DFT results

PBEsol gives the band of the C-C stretch of CH bonded to two C and Hf (mixed with the skeletal bend at HfH bonded to five C, N and O; the lower in wavenumber of 2 such; one mode per cell) at the reacting site after the step O-Hf(C5H5)(NMe2)2* → O-HfH(C5H5)(NMe2)* + MeN=CH2 (earlier: HfCp(NMe2)3 binds at O-H and loses NMe2 as HNMe2) on Q³ α-cristobalite SiO₂(101) surface (4.9 SiOH nm⁻²) (lateral cell size 1.6 nm²) (remark: the product may have lower forms) a mean length of the stretching bonds of 1.419 Å.

rev-vdW-DF2 gives the band of the Si-H stretch of SiH bonded to three Si (the lower in wavenumber of 2 such; one mode per cell) at the reacting site after the step Si-H* + SiMe3(NMe2) → Si-SiMe3* + HNMe2 on H/Si(111) at 1 ML coverage (one H atop each surface Si) (lateral cell size 1.2 nm²) (remark: the product may have lower forms) a mean length of the stretching bonds of 1.511 Å.